Calculated properties

amorphous HfO2 with 6.7 F per nm², surface Hf atom (bonded to 5 O and F, and to Ru of the adsorbate; 3.3 Å below the adsorbate-free surface's top heavy atom) beside intact adsorbed RuCp2, coverage 0.84 per nm² by r2SCAN ΔSCF on r2SCAN+rVV10 geometries (remark: its lab check passed, but had no case like this; one small patch, and a learned potential made the glass; the surface is metastable, as it has a lower form; its calibration, in a metal, may not carry over; less sure for a transition metal in a compound) -> Hf 4f7/2 core ionization energy (relative to the vacuum level of the surface with no adsorbate, calibrated using one experimental peak) 22.57 eV